V₂Co₉Al (P4/mmm) was studied in r²SCAN, where its spectral width of the indefinite-permittivity range equals 0.00 eV and its ⟨ε_2^inter⟩ (800–2500 nm) equals 50.

HfNi₂Pt (P4/mmm) was studied in r²SCAN, where its spectral width of the indefinite-permittivity range equals 0.00 eV and its ⟨ε_2^inter⟩ (800–2500 nm) equals 15.

LaMg4Ag5 (P4/mmm) was studied in r²SCAN, where its spectral width of the indefinite-permittivity range equals 0.00 eV and its ⟨ε_2^inter⟩ (800–2500 nm) equals 37.

YIrC (P42/mmc) was studied in r²SCAN, where its spectral width of the indefinite-permittivity range equals 0.00 eV and its ⟨ε_2^inter⟩ (800–2500 nm) equals 19.

Within r²SCAN, CaCu₂ (Imma) is found to have a spectral width of the indefinite-permittivity range of 0.00 eV and a ⟨ε_2^inter⟩ (800–2500 nm) of 31.

Mg₂PdGa₈ (P4/mmm) was studied in r²SCAN, where its spectral width of the indefinite-permittivity range equals 0.00 eV and its ⟨ε_2^inter⟩ (800–2500 nm) equals 77.

Within r²SCAN, Sr₃Ag₇Zn₂ (R3̄m) is found to have a spectral width of the indefinite-permittivity range of 0.00 eV and a ⟨ε_2^inter⟩ (800–2500 nm) of 51.

Within r²SCAN, LaMg₂Au₂Zn₂ (R3̄m) is found to have a spectral width of the indefinite-permittivity range of 0.00 eV and a ⟨ε_2^inter⟩ (800–2500 nm) of 30.

CaAu₆Ge₂ (P4/mmm) was studied in r²SCAN, where its spectral width of the indefinite-permittivity range equals 0.00 eV and its ⟨ε_2^inter⟩ (800–2500 nm) equals 30.

Within r²SCAN, SrLa₂Ge₆ (P6/mmm) is found to have a spectral width of the indefinite-permittivity range of 0.00 eV and a ⟨ε_2^inter⟩ (800–2500 nm) of 35.

Sm-type Ho was studied in r²SCAN, where its spectral width of the indefinite-permittivity range equals 0.06 eV and its ⟨ε_2^inter⟩ (800–2500 nm) equals 31.

Within r²SCAN, La2Ni7Al3 (P2/m) is found to have a spectral width of the indefinite-permittivity range of 0.00 eV and a ⟨ε_2^inter⟩ (800–2500 nm) of 44.